{"formula": "fluorinated wurtzite ZnO(10-10) (F coverage 11.9 nm⁻²)", "case": "surface Zn atom (bonded to 3 F and O, and to Cl of the adsorbate; 1.4 Å below the adsorbate-free surface's top heavy atom) beside reacted AlCl3 (split into AlCl2 (on F and O) and Cl (on Zn)), adsorption density 0.75 nm⁻²", "xc": "HSE06 ΔSCF on r²SCAN+rVV10 geometries", "remark": "its lab check passed, but had no case like this; the surface is metastable, as it has a lower form; its calibration, in a metal, may not carry over; other products may be lower", "core-level Zn 2p3/2 binding energy (from the vacuum level of the adsorbate-free surface, calibrated to one measured line) [eV]": 1028.87}